Simulation summary

r2SCAN+rVV10 with HSE06 band edges predicts that a PdS2(001)/MgGeP2(100) heterostructure has a VBO (PdS2 relative to MgGeP2) of 0.620 eV and a CBO (PdS2 relative to MgGeP2) of -0.559 eV.